DFT results

Within r²SCAN, RhIn2 (Cmc21) (-1.5% strain applied along the [001] axis) is found to have a maximum distance from In to its first-shell neighbors of 2.718 Å and a strain averaged over the two transverse directions of 0.630 %. CuInSSe (I212121) (-2.25% strain applied along the [001] axis) was studied in r²SCAN, where its maximum distance from In to its first-shell neighbors equals 2.592 Å and its strain averaged over the two transverse directions equals 0.900 %. Cs2NaInI4 (P2/m) (+3% biaxial strain in the (001) plane) was studied in r²SCAN, where its maximum distance from In to its first-shell neighbors equals 3.557 Å and its lattice strain perpendicular to the (001) planes equals -3.620 %. Within r²SCAN, CsTlIn2I4 (P2/m) (-0.5% uniaxial strain along [010]) is found to have a maximum distance from In to its first-shell neighbors of 3.599 Å and a strain averaged over the two transverse directions of 0.201 %.